Relaxed structures from a DFT study of the gas-phase protolysis TaBr5 + PH3 → Ta(PH2)Br4 + HBr

They can include metastable forms and fragments. Learned potentials proposed many of the starting structures.

A free molecule (4 Br, 2 H, 1 P and 1 Ta atoms, singlet), relaxed in ωB97X-D3(BJ):
8
pbc="F F F"
Ta 0.351 -0.338 0.684
Br 1.268 -2.525 0.27
Br 0.511 0.635 2.891
Br 2.296 0.877 -0.171
Br -1.942 -1.125 1.019
P -0.78 1.049 -1.003
H -1.793 0.262 -1.584
H 0.087 1.164 -2.107

The reactants' complex (5 Br, 3 H, 1 P and 1 Ta atoms, singlet), relaxed in ωB97X-D3(BJ):
10
pbc="F F F"
Ta 0.403 -0.323 1.044
Br 2.559 0.124 -0.091
Br 1.241 -1.208 3.13
Br -2.026 -0.487 1.497
Br 0.273 2.079 1.596
Br 0.246 -2.458 -0.228
P -0.51 0.445 -1.308
H -1.736 -0.117 -1.701
H 0.304 0.133 -2.409
H -0.755 1.814 -1.53
